compound  system  method  remark  result
gas-phase reaction AlH2(NHtBu) → AlH2(NH2) + Me2C=CH2  -  ωB97M-V//PBE0-D3(BJ)  not checked against measurements  ΔH_298K for the reaction 58.2 kJ mol⁻¹; reaction Gibbs energy, Δ<sub>r</sub>G, at T = 298 K and p = 1 bar 7 kJ mol⁻¹; reaction Gibbs energy, Δ<sub>r</sub>G, at T = 500 K and p = 1 bar -29 kJ mol⁻¹; reaction Gibbs energy, Δ<sub>r</sub>G, at T = 700 K and p = 1 bar -64 kJ mol⁻¹
surface reaction HCO_ads → CO_ads + H_ads on single-crystal Ir(111)  -  optB88-vdW//rev-vdW-DF2  not checked against measurements  reaction energy at infinite separation of the adsorbed species -1.07 eV
zinc-blende ZnS(110), with one H2S for each top Zn, a third of them split into SH and H  Cl atom (in ClMoO2; bonded to Mo) of the adsorbed product of the step S-H* + MoO2Cl2 → S-MoO2Cl* + HCl, coverage 0.82 per nm²  r2SCAN ΔSCF on r2SCAN+rVV10 geometries  not checked against measurements; the surface is metastable, as it has a lower form; the product may have lower forms  Cl 2p3/2 CLS vs. Mo-bonded Cl in gas-phase MoO<sub>2</sub>Cl<sub>2</sub> -2.37 eV; Cl 2p3/2 binding-energy shift excluding final-state relaxation, relative to Cl bound to Mo in gaseous MoO<sub>2</sub>Cl<sub>2</sub> -0.93 eV; final-state component ΔE<sub>final</sub> of the Cl 2p3/2 shift from Cl bonded to Mo in MoO<sub>2</sub>Cl<sub>2</sub> gas -1.44 eV
OH-terminated amorphous TiO<sub>2</sub> (4.1 OH nm⁻²)  reaction MoCl5 → MoCl4* + Cl* at a full inhibitor layer of bis(dimethylamino)dimethylsilane (bound by SiMe2(NMe2)2 + H* → SiC4H12N* + C2H7N; 2.0 per nm²), less one molecule per cell,, surface cell area 1.46 nm², p = 10 Pa  transition-state theory on r2SCAN+rVV10  not checked against measurements; a product has no bond to the surface, and might desorb; from a constrained structure, not a true saddle; one patch of a glass that a learned potential made; the product can fall back, so it assumes a further step that takes 1 s; with estimated vibrations  log₁₀ of the net reaction rate per surface site (s⁻¹) at 250 °C, side reactions ignored 0.7; log₁₀ of the net reaction rate per surface site (s⁻¹) at 400 °C, side reactions ignored -1.7; log₁₀ of the net reaction rate per surface site (s⁻¹) at 550 °C, side reactions ignored -3.9